Calculated properties

corundum (Al2O3), Na substitutional on Al
functional: DD-RSH-CAM
Na dopant offset from the lattice site at q = 0: 0.14 Å